Q: What does PBEsol give for O1 S7 Si4 (P1)?
A: The lowest Γ-point phonon frequency excluding acoustic modes (imaginary reported as negative) is 58.08 1/cm.

Task: estimate the HLE17 result for Ge2 N2 O1 (Imm2) (+0.8% isotropic strain within the (001) plane).
Answer: calculated energy gap 2.96 eV